Relaxed structures from a DFT study of Cr on Mo's site beside an adatom of H in free-standing monolayer 2H-MoSe2

They can include metastable forms and reference structures, such as a clean host or a free molecule. Learned potentials proposed many of the starting structures, and made any amorphous part.

A slab (CrHMo35Se72, charge +1), relaxed in HSE06:
109
Lattice="19.6876 0 0 -9.8438 17.05 0 0 0 19" pbc="T T F"
Se 6.565 1.897 7.746
Se 9.848 1.896 7.749
Se 1.642 4.745 7.749
Se 4.924 4.739 7.746
Se 8.204 4.736 7.743
Se 11.485 4.733 7.749
Se -3.281 7.576 7.749
Se 0.002 7.58 7.749
Se 3.284 7.58 7.747
Se 6.563 7.578 7.745
Se 9.843 7.577 7.744
Se 13.125 7.576 7.744
Se -4.923 10.42 7.745
Se -1.639 10.421 7.745
Se 1.643 10.421 7.749
Se 11.483 10.419 7.749
Se -6.562 13.263 7.75
Se -3.28 13.263 7.747
Se -4.917 16.101 7.743
Se -1.637 16.105 7.746
Se 0.002 1.871 7.816
Se 3.282 1.899 7.758
Se 13.131 1.89 7.77
Se 16.412 1.877 7.811
Se -1.637 4.738 7.759
Se 14.768 4.731 7.76
Se 4.924 10.419 7.756
Se 8.198 10.419 7.756
Se 0.005 13.264 7.75
Se 3.286 13.262 7.768
Se 6.554 13.26 7.776
Se 9.835 13.265 7.775
Se -8.235 16.124 7.815
Se 1.647 16.106 7.763
Se 4.931 16.103 7.806
Se 8.22 16.113 7.865
Mo 3.319 0.006 9.41
Mo 6.566 0 9.397
Mo 9.841 0.004 9.403
Mo 13.115 0.002 9.433
Mo 4.929 2.847 9.4
Mo 8.205 2.843 9.396
Mo 11.483 2.843 9.408
Mo -1.641 2.871 9.434
Mo 1.661 2.873 9.418
Mo 14.756 2.851 9.43
Mo -3.28 5.688 9.408
Mo 0.004 5.69 9.407
Mo 3.285 5.688 9.4
Mo 6.565 5.684 9.395
Mo 9.843 5.683 9.395
Mo 13.123 5.686 9.4
Mo -4.923 8.525 9.396
Mo -1.64 8.528 9.397
Mo 1.643 8.527 9.398
Mo 4.924 8.522 9.4
Mo 8.202 8.52 9.399
Mo 11.485 8.522 9.395
Mo -6.561 11.366 9.4
Mo -3.281 11.366 9.395
Mo 0 11.367 9.398
Mo 3.28 11.36 9.408
Mo 6.559 11.36 9.419
Mo 9.844 11.354 9.409
Mo -8.188 14.184 9.419
Mo -4.921 14.21 9.401
Mo -1.639 14.21 9.398
Mo 1.638 14.208 9.411
Mo 4.917 14.198 9.439
Cr 0.004 0.023 9.455
Mo 8.183 14.16 9.451
Mo 6.541 17.041 9.495
Se 6.569 1.897 11.048
Se 4.929 4.742 11.05
Se 8.204 4.737 11.047
Se 6.564 7.572 11.05
Se 9.845 7.574 11.047
Se 13.124 7.581 11.049
Se -4.919 10.418 11.047
Se -1.642 10.421 11.048
Se -3.277 13.259 11.047
Se -8.183 16.115 11.046
Se 0.022 1.904 11.059
Se 3.299 1.904 11.06
Se 9.836 1.898 11.054
Se 13.106 1.908 11.077
Se 16.398 1.974 11.094
Se 11.479 4.743 11.051
Se -1.633 4.769 11.073
Se 1.65 4.761 11.066
Se 14.756 4.761 11.063
Se -3.282 7.588 11.051
Se 0.001 7.589 11.051
Se 3.283 7.58 11.051
Se 1.635 10.415 11.053
Se 4.915 10.403 11.06
Se 8.205 10.401 11.059
Se 11.493 10.407 11.052
Se 3.26 13.24 11.07
Se 6.542 13.225 11.099
Se 9.867 13.222 11.077
Se -6.544 13.252 11.064
Se -0.008 13.258 11.054
Se 8.391 16.023 11.141
Se -4.902 16.098 11.061
Se -1.643 16.103 11.05
Se 1.614 16.1 11.066
Se 4.837 16.062 11.11
H 6.921 16.779 11.257

A slab (CrHMo35Se72, charge +1, net moment 2 μB), relaxed in HSE06:
109
Lattice="19.6876 0 0 -9.8438 17.05 0 0 0 19" pbc="T T F"
Se 3.311 1.908 7.211
Se 6.582 1.898 7.24
Se 0.005 1.978 7.196
Se 1.654 4.779 7.226
Se 4.936 4.753 7.238
Se 3.287 7.595 7.248
Se -8.15 16.065 7.176
Se -4.893 16.094 7.23
Se 16.406 1.846 7.321
Se 9.855 1.895 7.261
Se 13.135 1.891 7.291
Se 8.214 4.74 7.254
Se 11.489 4.733 7.271
Se 14.762 4.725 7.273
Se -1.655 4.759 7.252
Se -3.289 7.579 7.266
Se -0.003 7.591 7.25
Se 6.569 7.584 7.261
Se 9.845 7.578 7.269
Se 13.122 7.574 7.269
Se -4.927 10.415 7.265
Se -1.642 10.421 7.26
Se 1.642 10.426 7.264
Se 4.921 10.422 7.273
Se 8.201 10.419 7.288
Se 11.475 10.415 7.277
Se -6.568 13.245 7.262
Se -3.278 13.255 7.254
Se 0.004 13.262 7.264
Se 3.287 13.264 7.293
Se 6.561 13.26 7.319
Se 9.803 13.26 7.317
Se -1.628 16.101 7.252
Se 1.647 16.103 7.279
Se 4.919 16.091 7.318
Se 8.233 16.111 7.482
Cr 0.229 0.105 8.733
Mo 3.309 0.016 8.859
Mo 6.57 0.002 8.893
Mo 9.84 0.004 8.915
Mo 13.115 -0.002 8.949
Mo 8.209 2.844 8.903
Mo 11.484 2.84 8.926
Mo 14.77 2.848 8.945
Mo -1.627 2.883 8.913
Mo 1.671 2.873 8.857
Mo 4.932 2.85 8.88
Mo 0.001 5.694 8.896
Mo 3.291 5.698 8.891
Mo 6.568 5.684 8.902
Mo 9.846 5.682 8.916
Mo 13.128 5.681 8.923
Mo 16.399 5.681 8.918
Mo -1.641 8.527 8.91
Mo 1.641 8.525 8.906
Mo 4.92 8.521 8.913
Mo 8.204 8.517 8.924
Mo 11.484 8.519 8.923
Mo 14.762 8.524 8.918
Mo 6.548 11.346 8.945
Mo -3.284 11.365 8.911
Mo -0.004 11.367 8.914
Mo 3.277 11.359 8.928
Mo 9.846 11.354 8.946
Mo 13.123 11.36 8.92
Mo -4.92 14.209 8.898
Mo -1.642 14.208 8.908
Mo 1.632 14.206 8.93
Mo 11.486 14.197 8.917
Mo 8.166 14.132 9.032
Mo 4.911 14.2 8.97
Mo 6.484 17.028 9.026
Se 0.019 1.88 10.468
Se 3.292 1.897 10.519
Se 6.56 1.898 10.542
Se 1.655 4.742 10.537
Se 4.924 4.735 10.543
Se -8.225 16.133 10.497
Se -4.926 16.114 10.536
Se 9.833 1.897 10.568
Se 13.114 1.907 10.591
Se 16.42 1.92 10.604
Se 8.201 4.733 10.559
Se 11.48 4.738 10.572
Se 14.764 4.749 10.584
Se -1.631 4.765 10.566
Se -3.28 7.582 10.565
Se 0.002 7.579 10.556
Se 3.279 7.573 10.558
Se 6.559 7.565 10.565
Se 9.844 7.568 10.573
Se 13.126 7.576 10.574
Se -4.919 10.42 10.569
Se -1.645 10.419 10.563
Se 1.629 10.409 10.567
Se 4.903 10.39 10.583
Se 8.202 10.394 10.589
Se 11.497 10.404 10.582
Se 3.25 13.241 10.593
Se 6.509 13.186 10.637
Se 9.882 13.232 10.612
Se -6.55 13.265 10.562
Se -3.286 13.265 10.556
Se -0.016 13.257 10.569
Se -1.652 16.105 10.557
Se 1.61 16.101 10.582
Se 4.837 16.084 10.64
Se 8.099 16.022 10.789
H 7.173 15.498 11.824

A slab (CrHMo35Se72, charge +1, net moment 2 μB), relaxed in HSE06:
109
Lattice="19.6876 0 0 -9.8438 17.05 0 0 0 19" pbc="T T F"
Se 16.38 1.914 7.646
Se 0.006 1.954 7.629
Se 8.138 16.069 7.648
Se 6.556 1.893 7.721
Se 9.831 1.898 7.687
Se 13.102 1.899 7.665
Se 1.655 4.736 7.698
Se 4.925 4.726 7.71
Se 8.198 4.737 7.697
Se 11.472 4.745 7.68
Se -1.648 4.762 7.664
Se 14.751 4.752 7.668
Se -3.287 7.59 7.679
Se 0.003 7.581 7.684
Se 3.286 7.574 7.695
Se 6.565 7.577 7.699
Se 9.841 7.585 7.699
Se 13.115 7.589 7.687
Se -4.927 10.426 7.707
Se -1.644 10.423 7.691
Se 1.639 10.416 7.687
Se 4.925 10.412 7.695
Se 8.215 10.425 7.707
Se 11.479 10.433 7.722
Se 6.551 13.239 7.684
Se -3.29 13.266 7.726
Se -0.007 13.259 7.69
Se 3.272 13.253 7.679
Se -1.645 16.101 7.7
Se 1.623 16.099 7.673
Se 4.88 16.094 7.656
Se 3.293 1.851 7.763
Se -6.551 13.268 7.756
Se 9.885 13.292 7.762
Se -4.924 16.1 7.758
Se -8.227 16.124 7.946
Cr 19.483 0.149 9.203
Mo 9.847 0.001 9.338
Mo 13.105 0.001 9.318
Mo 16.357 0.013 9.293
Mo 11.478 2.847 9.328
Mo 14.749 2.849 9.309
Mo 18.014 2.861 9.299
Mo -0.003 5.685 9.332
Mo 9.841 5.686 9.343
Mo 13.116 5.688 9.329
Mo 16.397 5.691 9.321
Mo -1.642 8.524 9.335
Mo 1.641 8.524 9.34
Mo 4.923 8.522 9.348
Mo 14.763 8.52 9.342
Mo 0.001 11.363 9.341
Mo 3.278 11.365 9.338
Mo 6.565 11.362 9.35
Mo 1.639 14.209 9.332
Mo 4.912 14.204 9.326
Mo 4.927 2.849 9.383
Mo 8.207 2.846 9.353
Mo 1.647 2.855 9.362
Mo 3.287 5.687 9.353
Mo 6.565 5.686 9.354
Mo 8.202 8.529 9.353
Mo 11.484 8.526 9.354
Mo -6.557 11.357 9.38
Mo -3.275 11.359 9.358
Mo 9.837 11.37 9.38
Mo -4.908 14.202 9.409
Mo -1.63 14.208 9.356
Mo 8.155 14.193 9.354
Mo -3.255 17.047 9.376
Mo 3.373 0.003 9.484
Mo -8.142 14.144 9.472
Se 8.177 16.116 10.916
Se -0.021 1.896 10.955
Se 6.586 1.906 11.02
Se 9.855 1.897 10.991
Se 13.119 1.898 10.97
Se 16.388 1.906 10.953
Se -1.655 4.735 10.97
Se 8.21 4.741 11.002
Se 11.485 4.735 10.985
Se 14.759 4.735 10.97
Se 1.632 4.755 11
Se 4.928 4.756 11.016
Se -3.28 7.569 10.985
Se -0.003 7.575 10.986
Se 3.278 7.584 10.999
Se 6.561 7.58 11.004
Se 9.842 7.572 11.001
Se 13.126 7.567 10.994
Se -4.904 10.39 11.01
Se -1.629 10.407 10.997
Se 1.641 10.417 10.991
Se 4.914 10.418 10.995
Se 8.191 10.411 11.016
Se 11.479 10.401 11.022
Se -3.242 13.24 11.024
Se 0.015 13.256 10.995
Se 3.276 13.263 10.984
Se 6.524 13.25 11.002
Se 9.814 13.262 11.047
Se -1.601 16.1 11.011
Se 1.644 16.104 10.984
Se 4.9 16.113 10.968
Se 3.286 1.938 11.057
Se -6.493 13.18 11.085
Se -4.805 16.09 11.084
H -9.118 16.669 11.267
Se -7.847 15.914 11.371

A slab (CrHMo35Se72, charge +1, net moment 4 μB), relaxed in HSE06:
109
Lattice="19.6876 0 0 -9.8438 17.05 0 0 0 19" pbc="T T F"
Se -8.04 16.021 7.131
Se 3.319 1.912 7.205
Se 6.591 1.9 7.239
Se -0.018 1.97 7.192
Se -1.662 4.767 7.244
Se 1.651 4.762 7.232
Se 4.936 4.755 7.243
Se -6.527 13.219 7.245
Se -3.256 13.244 7.25
Se -4.84 16.085 7.216
Se -1.611 16.094 7.25
Se 9.85 1.898 7.267
Se 13.11 1.889 7.296
Se 16.377 1.871 7.333
Se 8.211 4.747 7.258
Se 11.48 4.74 7.275
Se 14.749 4.731 7.283
Se -3.29 7.579 7.267
Se 0 7.583 7.259
Se 3.287 7.59 7.257
Se 6.568 7.591 7.266
Se 9.84 7.587 7.274
Se 13.117 7.58 7.27
Se -4.919 10.407 7.266
Se -1.634 10.413 7.263
Se 1.646 10.421 7.272
Se 4.924 10.426 7.288
Se 8.2 10.435 7.294
Se 11.47 10.425 7.274
Se 0.013 13.254 7.27
Se 3.287 13.264 7.308
Se 6.546 13.271 7.333
Se 9.8 13.298 7.322
Se 1.637 16.099 7.284
Se 4.893 16.098 7.324
Se 8.244 16.173 7.595
Cr 0.396 0.111 8.701
Mo -6.481 17.048 8.842
Mo 6.597 -0.002 8.891
Mo 9.837 0.001 8.921
Mo 4.939 2.847 8.878
Mo 11.471 2.848 8.932
Mo -1.676 2.906 8.909
Mo 1.674 2.855 8.855
Mo 8.206 2.85 8.906
Mo -0.003 5.679 8.899
Mo 3.286 5.69 8.896
Mo 6.568 5.69 8.907
Mo 9.84 5.69 8.92
Mo 13.115 5.694 8.927
Mo 16.4 5.689 8.922
Mo -1.642 8.522 8.915
Mo 1.643 8.521 8.914
Mo 4.922 8.52 8.922
Mo 8.201 8.53 8.93
Mo 11.482 8.532 8.925
Mo 14.761 8.522 8.921
Mo -3.274 11.36 8.912
Mo 0 11.359 8.921
Mo 3.274 11.357 8.94
Mo 9.848 11.373 8.945
Mo 13.128 11.356 8.917
Mo -8.138 14.193 8.895
Mo -4.896 14.199 8.891
Mo -1.633 14.204 8.91
Mo 1.629 14.206 8.94
Mo 14.734 2.852 8.954
Mo 6.554 11.359 8.959
Mo 4.903 14.206 8.989
Mo 8.133 14.153 9.041
Mo 3.241 17.048 8.961
Mo 6.406 17.047 9.06
Se -0.017 1.842 10.459
Se 3.296 1.889 10.51
Se 6.564 1.897 10.543
Se 1.648 4.715 10.536
Se 4.924 4.731 10.544
Se -8.144 16.109 10.474
Se -4.886 16.106 10.534
Se 9.825 1.9 10.572
Se 13.088 1.91 10.602
Se 16.393 1.965 10.614
Se 8.198 4.739 10.564
Se 11.472 4.748 10.578
Se -1.634 4.764 10.575
Se 14.751 4.761 10.585
Se -3.282 7.582 10.571
Se 0.003 7.567 10.558
Se 3.278 7.564 10.564
Se 6.56 7.569 10.573
Se 9.843 7.578 10.576
Se 13.121 7.585 10.578
Se -4.914 10.416 10.569
Se -1.641 10.411 10.569
Se 1.629 10.402 10.578
Se 4.905 10.391 10.591
Se 8.211 10.408 10.596
Se 11.493 10.417 10.583
Se -0.015 13.25 10.577
Se 3.243 13.238 10.606
Se -6.521 13.251 10.558
Se -3.273 13.257 10.558
Se 9.885 13.271 10.598
Se -1.643 16.099 10.564
Se 1.592 16.099 10.596
Se 6.501 13.194 10.656
Se 4.791 16.087 10.679
Se 8.058 16.062 10.781
H 7.207 15.525 11.869

A slab (CrHMo35Se72, net moment 1 μB), relaxed in HSE06:
109
Lattice="19.6876 0 0 -9.8438 17.05 0 0 0 19" pbc="T T F"
Se 0.001 1.947 7.647
Se 8.157 16.075 7.646
Se 6.552 1.891 7.715
Se 9.832 1.896 7.683
Se 13.109 1.896 7.663
Se 16.391 1.903 7.652
Se 1.653 4.739 7.693
Se 4.921 4.725 7.706
Se 8.197 4.736 7.693
Se 11.475 4.742 7.677
Se 14.756 4.749 7.663
Se -1.646 4.768 7.656
Se -3.285 7.592 7.673
Se 0.003 7.585 7.678
Se 3.286 7.577 7.69
Se 6.564 7.577 7.696
Se 9.841 7.583 7.693
Se 13.118 7.588 7.683
Se -4.924 10.427 7.697
Se -1.643 10.426 7.685
Se 1.641 10.419 7.683
Se 4.925 10.416 7.69
Se 8.213 10.426 7.706
Se 11.483 10.43 7.715
Se 6.566 13.249 7.693
Se -3.293 13.268 7.718
Se -0.007 13.26 7.685
Se 3.277 13.254 7.678
Se -1.649 16.101 7.697
Se 1.627 16.099 7.672
Se 4.891 16.091 7.655
Se 3.285 1.851 7.755
Se -6.567 13.274 7.752
Se 9.883 13.279 7.754
Se -4.934 16.1 7.752
Se -8.244 16.126 7.916
Cr 19.491 0.113 9.219
Mo 9.846 0 9.334
Mo 13.112 -0.001 9.315
Mo 16.362 0.001 9.296
Mo 8.205 2.843 9.347
Mo 11.48 2.844 9.323
Mo 14.754 2.849 9.305
Mo -1.664 2.879 9.297
Mo -3.287 5.695 9.315
Mo -0.005 5.692 9.326
Mo 3.284 5.69 9.348
Mo 6.562 5.684 9.348
Mo 9.842 5.684 9.337
Mo 13.121 5.686 9.323
Mo -4.921 8.523 9.334
Mo -1.641 8.528 9.328
Mo 1.641 8.527 9.334
Mo 4.921 8.526 9.343
Mo 8.203 8.525 9.348
Mo 11.484 8.523 9.347
Mo -3.276 11.36 9.35
Mo 0.001 11.366 9.335
Mo 3.28 11.365 9.334
Mo 6.558 11.36 9.348
Mo -1.633 14.207 9.35
Mo 1.638 14.207 9.328
Mo 4.912 14.208 9.326
Mo 4.923 2.845 9.376
Mo 1.649 2.862 9.358
Mo -6.55 11.352 9.37
Mo 9.842 11.364 9.376
Mo -4.91 14.202 9.398
Mo 8.19 14.191 9.357
Mo -3.262 17.047 9.37
Mo -8.169 14.151 9.465
Mo -6.495 17.048 9.465
Se -0.023 1.906 10.941
Se 16.396 1.9 10.944
Se 8.181 16.117 10.94
Se 3.278 1.931 11.045
Se 6.581 1.903 11.013
Se 9.855 1.896 10.984
Se 13.125 1.897 10.964
Se -1.654 4.745 10.969
Se 8.209 4.739 10.994
Se 11.488 4.734 10.977
Se 14.764 4.735 10.964
Se 1.63 4.76 10.994
Se 4.924 4.753 11.008
Se -3.279 7.573 10.977
Se -0.004 7.58 10.98
Se 3.277 7.586 10.993
Se 6.56 7.579 10.996
Se 9.844 7.571 10.994
Se 13.129 7.568 10.984
Se -4.903 10.393 11.002
Se -1.63 10.41 10.989
Se 1.641 10.419 10.985
Se 4.913 10.419 10.993
Se 8.19 10.409 11.008
Se 11.486 10.399 11.013
Se -3.249 13.242 11.015
Se 9.81 13.245 11.045
Se 0.013 13.256 10.989
Se 3.277 13.263 10.98
Se 6.536 13.258 10.994
Se -1.608 16.099 11.002
Se 1.646 16.103 10.977
Se 4.907 16.11 10.969
Se -6.505 13.184 11.068
Se -4.826 16.091 11.068
H -9.163 16.664 11.27
Se -7.882 15.918 11.354

A slab (CrHMo35Se72, net moment 3 μB), relaxed in HSE06:
109
Lattice="19.6876 0 0 -9.8438 17.05 0 0 0 19" pbc="T T F"
Se 3.31 1.903 7.232
Se -0.012 1.958 7.229
Se 1.648 4.763 7.249
Se -8.068 16.031 7.15
Se -4.853 16.082 7.237
Se 6.585 1.897 7.259
Se 9.851 1.896 7.284
Se 13.117 1.888 7.313
Se 16.388 1.868 7.35
Se 8.209 4.745 7.277
Se 11.483 4.738 7.293
Se 14.754 4.73 7.3
Se -1.657 4.768 7.262
Se 4.931 4.752 7.261
Se -3.288 7.581 7.286
Se 0 7.585 7.276
Se 3.286 7.59 7.273
Se 6.567 7.59 7.284
Se 9.841 7.587 7.291
Se 13.119 7.581 7.291
Se -4.919 10.411 7.284
Se -1.635 10.415 7.281
Se 1.645 10.422 7.287
Se 4.923 10.428 7.298
Se 8.2 10.434 7.312
Se 11.475 10.425 7.297
Se -6.546 13.233 7.279
Se -3.262 13.245 7.271
Se 0.012 13.254 7.286
Se 3.289 13.264 7.32
Se 6.562 13.281 7.348
Se 9.803 13.283 7.334
Se -1.615 16.093 7.27
Se 1.64 16.098 7.301
Se 4.901 16.095 7.334
Se 8.255 16.177 7.569
Cr 0.376 0.071 8.74
Mo 9.839 -0.001 8.937
Mo 4.935 2.846 8.897
Mo 8.206 2.847 8.923
Mo 11.475 2.845 8.948
Mo -1.667 2.911 8.927
Mo 1.669 2.862 8.877
Mo -3.284 5.691 8.939
Mo -0.002 5.684 8.917
Mo 3.283 5.692 8.914
Mo 6.564 5.688 8.923
Mo 9.841 5.689 8.937
Mo 13.119 5.691 8.944
Mo -4.923 8.526 8.939
Mo -1.64 8.524 8.932
Mo 1.643 8.524 8.929
Mo 4.919 8.524 8.936
Mo 8.202 8.528 8.946
Mo 11.482 8.529 8.943
Mo -6.553 11.355 8.939
Mo -3.275 11.36 8.931
Mo 0.001 11.361 8.936
Mo -8.177 14.196 8.922
Mo -4.897 14.203 8.912
Mo -1.633 14.202 8.928
Mo -6.487 17.041 8.866
Mo -3.254 17.046 8.909
Mo 14.741 2.85 8.968
Mo 3.276 11.357 8.953
Mo 6.548 11.358 8.968
Mo 9.849 11.371 8.963
Mo 1.631 14.203 8.954
Mo 4.904 14.208 8.997
Mo 3.249 17.046 8.974
Mo 8.171 14.156 9.052
Mo 6.423 17.037 9.062
Se -0.016 1.848 10.477
Se 3.292 1.884 10.526
Se -8.154 16.12 10.517
Se 6.56 1.895 10.559
Se 9.827 1.898 10.587
Se 13.095 1.906 10.615
Se 16.403 1.953 10.622
Se 1.647 4.72 10.557
Se 4.92 4.73 10.56
Se 8.196 4.737 10.578
Se 11.474 4.745 10.592
Se -1.632 4.767 10.593
Se 14.756 4.758 10.6
Se -3.28 7.584 10.588
Se 0.004 7.571 10.575
Se 3.278 7.567 10.579
Se 6.558 7.57 10.585
Se 9.842 7.577 10.592
Se 13.123 7.584 10.593
Se -4.912 10.418 10.589
Se -1.64 10.413 10.585
Se 1.631 10.405 10.591
Se 4.905 10.395 10.605
Se 8.205 10.409 10.607
Se 11.497 10.416 10.6
Se 3.249 13.239 10.617
Se -6.535 13.262 10.572
Se -3.274 13.258 10.576
Se -0.013 13.251 10.592
Se 9.891 13.258 10.623
Se -4.894 16.104 10.556
Se -1.644 16.098 10.578
Se 1.598 16.097 10.607
Se 6.516 13.204 10.657
Se 4.807 16.083 10.686
Se 8.094 16.066 10.786
H 7.219 15.516 11.85

A slab (CrHMo35Se72, net moment 3 μB), relaxed in HSE06:
109
Lattice="19.6876 0 0 -9.8438 17.05 0 0 0 19" pbc="T T F"
Se -0.008 2.036 7.611
Se 9.825 1.894 7.721
Se 13.102 1.896 7.698
Se 16.382 1.917 7.675
Se 4.917 4.722 7.742
Se 8.192 4.731 7.731
Se 11.469 4.74 7.713
Se -1.658 4.802 7.68
Se 1.656 4.758 7.726
Se 14.749 4.757 7.696
Se -3.286 7.603 7.707
Se 0.004 7.599 7.711
Se 3.286 7.582 7.726
Se 6.562 7.573 7.733
Se 9.839 7.579 7.734
Se 13.116 7.587 7.722
Se -4.918 10.422 7.74
Se -1.641 10.432 7.724
Se 1.642 10.425 7.72
Se 4.924 10.412 7.727
Se 8.217 10.419 7.747
Se 6.546 13.232 7.708
Se -0.006 13.263 7.724
Se 3.276 13.258 7.715
Se -1.652 16.099 7.738
Se 1.624 16.1 7.709
Se 4.893 16.098 7.689
Se 8.156 16.063 7.688
Se 3.276 1.838 7.791
Se 6.544 1.884 7.757
Se 11.49 10.422 7.758
Se -6.544 13.251 7.786
Se -3.29 13.267 7.765
Se 9.881 13.272 7.81
Se -4.944 16.09 7.802
Se -8.291 16.11 8.044
Cr 19.434 0.287 9.209
Mo 16.364 0.021 9.322
Mo -1.677 2.91 9.315
Mo 14.75 2.854 9.335
Mo -3.294 5.709 9.348
Mo 9.844 -0.001 9.373
Mo 13.111 -0.001 9.35
Mo 4.911 2.843 9.412
Mo 8.198 2.84 9.385
Mo 11.474 2.843 9.359
Mo 1.634 2.871 9.377
Mo -0.009 5.706 9.356
Mo 3.285 5.697 9.383
Mo 6.558 5.68 9.386
Mo 9.837 5.68 9.376
Mo 13.115 5.685 9.36
Mo -4.919 8.52 9.374
Mo -1.64 8.534 9.366
Mo 1.642 8.533 9.371
Mo 4.921 8.524 9.38
Mo 8.198 8.519 9.387
Mo 11.484 8.517 9.389
Mo -6.54 11.338 9.418
Mo 9.85 11.348 9.419
Mo -3.27 11.358 9.394
Mo 0.005 11.369 9.374
Mo 3.281 11.367 9.371
Mo 6.555 11.361 9.383
Mo -4.909 14.19 9.45
Mo -1.628 14.207 9.393
Mo 1.639 14.211 9.366
Mo 4.92 14.207 9.359
Mo 8.15 14.152 9.381
Mo -3.265 17.04 9.413
Mo -8.11 14.09 9.529
Mo -6.495 17.045 9.518
Se 8.205 16.104 10.946
Se -0.045 1.948 10.978
Se 9.851 1.895 11.022
Se 13.125 1.898 10.997
Se 16.397 1.915 10.971
Se 8.203 4.735 11.032
Se 11.484 4.731 11.015
Se 14.761 4.737 10.997
Se -1.662 4.764 10.998
Se 1.626 4.765 11.02
Se 4.918 4.75 11.045
Se -3.277 7.577 11.016
Se -0.002 7.586 11.016
Se 3.276 7.588 11.031
Se 6.556 7.574 11.035
Se 9.84 7.565 11.033
Se 13.129 7.561 11.025
Se -4.892 10.38 11.047
Se -1.623 10.411 11.031
Se 1.644 10.423 11.024
Se 4.913 10.417 11.03
Se 8.188 10.403 11.046
Se 0.019 13.258 11.03
Se 3.281 13.268 11.014
Se 6.522 13.25 11.04
Se -1.607 16.1 11.045
Se 1.648 16.106 11.015
Se 4.92 16.119 10.997
Se 3.26 1.935 11.079
Se 6.571 1.902 11.05
Se 11.49 10.387 11.06
Se -6.469 13.149 11.145
Se -3.237 13.239 11.06
Se 9.794 13.239 11.078
Se -4.826 16.087 11.117
H -9.202 16.558 11.202
Se -7.885 15.895 11.389

A slab (CrHMo35Se72, charge -1, net moment 2 μB), relaxed in r2SCAN+rVV10:
109
Lattice="19.822 0 0 -9.911 17.1663 0 0 0 19" pbc="T T F"
Se 3.309 1.907 7.248
Se -8.149 16.158 7.182
Se -4.892 16.187 7.235
Se -0.018 1.919 7.258
Se 6.62 1.905 7.259
Se 9.915 1.908 7.282
Se 13.204 1.904 7.311
Se 16.479 1.889 7.333
Se -1.669 4.766 7.284
Se 1.645 4.782 7.256
Se 4.955 4.777 7.264
Se 8.26 4.776 7.278
Se 11.56 4.773 7.293
Se 14.858 4.768 7.306
Se -3.307 7.628 7.29
Se -0.003 7.629 7.282
Se 3.304 7.637 7.277
Se 6.609 7.643 7.284
Se 9.908 7.641 7.293
Se 13.21 7.636 7.295
Se -4.951 10.484 7.287
Se -1.645 10.484 7.283
Se 1.658 10.493 7.286
Se 4.96 10.504 7.297
Se 8.259 10.51 7.31
Se 11.554 10.503 7.3
Se -6.593 13.33 7.281
Se -3.283 13.333 7.271
Se 0.014 13.344 7.284
Se 3.317 13.36 7.313
Se 6.62 13.385 7.342
Se 9.876 13.381 7.33
Se -1.628 16.201 7.268
Se 1.655 16.207 7.293
Se 4.957 16.22 7.334
Se 8.328 16.304 7.53
Cr 0.33 0.051 8.78
Mo 1.652 2.88 8.898
Mo 4.962 2.859 8.906
Mo 8.256 2.862 8.928
Mo -0.001 5.717 8.933
Mo 3.297 5.723 8.923
Mo 6.603 5.726 8.93
Mo 9.905 5.729 8.943
Mo -4.953 8.586 8.949
Mo -1.652 8.582 8.942
Mo 1.652 8.583 8.938
Mo 4.953 8.585 8.942
Mo -6.596 11.438 8.948
Mo -3.295 11.438 8.939
Mo 0.004 11.439 8.942
Mo -8.235 14.295 8.934
Mo -4.926 14.299 8.921
Mo -1.641 14.297 8.933
Mo -6.532 17.134 8.881
Mo -3.28 17.157 8.916
Mo -0.002 17.162 8.939
Mo 11.548 2.865 8.952
Mo 14.84 2.871 8.976
Mo 18.103 2.88 8.951
Mo -3.302 5.731 8.952
Mo 13.205 5.733 8.953
Mo 8.256 8.589 8.952
Mo 11.559 8.592 8.952
Mo 3.301 11.441 8.955
Mo 6.6 11.446 8.97
Mo 9.914 11.456 8.97
Mo 1.646 14.302 8.954
Mo 4.946 14.312 8.993
Mo 8.243 14.29 9.041
Mo 3.274 17.156 8.972
Mo 16.411 0.036 9.056
Se -0.008 1.832 10.511
Se 3.301 1.89 10.538
Se -8.217 16.236 10.528
Se 6.599 1.903 10.572
Se 9.892 1.907 10.596
Se 13.181 1.914 10.622
Se 1.649 4.748 10.581
Se -1.645 4.772 10.607
Se 4.947 4.756 10.574
Se 8.247 4.767 10.589
Se 11.55 4.776 10.605
Se 14.856 4.792 10.614
Se -3.3 7.634 10.607
Se 0.003 7.621 10.592
Se 3.299 7.618 10.59
Se 6.6 7.624 10.597
Se 9.906 7.632 10.605
Se 13.212 7.639 10.607
Se -4.944 10.492 10.605
Se -1.647 10.486 10.599
Se 1.647 10.48 10.603
Se 4.945 10.477 10.612
Se 8.261 10.488 10.619
Se 11.573 10.495 10.613
Se -3.292 13.347 10.59
Se -0.006 13.343 10.602
Se 3.282 13.339 10.623
Se -6.58 13.357 10.589
Se 9.949 13.363 10.634
Se -4.924 16.207 10.577
Se -1.652 16.207 10.589
Se 1.618 16.206 10.616
Se 16.489 1.965 10.655
Se 6.58 13.32 10.654
Se 4.868 16.209 10.674
Se 8.173 16.216 10.792
H 7.262 15.633 11.818
